First-principles data

| crystal | case | functional | remark | segregation energy relative to a substitutional site in bulk Ir (negative = favorable segregation) [eV] |
|---|---|---|---|---|
| sigma-5 (310)[001] symmetric tilt grain boundary in fcc Ir with Cl impurity | substituting for Ir 0.2 Å from the boundary plane, one solute atom per 0.94 nm² | r²SCAN | this method missed its lab check | -2.01 |